Computed values

At the MACE-MPA-0 (machine-learned potential) level, MnCo2Al4 (R-3m) (remark: not the ground state; without LO-TO splitting) shows a highest zone-center phonon of 337 cm⁻¹.

At the r²SCAN-L level, ZrAgAl (P-6m2) shows a density of states within about 0.2 eV of the Fermi level of 0.652 states/eV per atom and a mean Fermi velocity of 3.646 10⁵ m/s.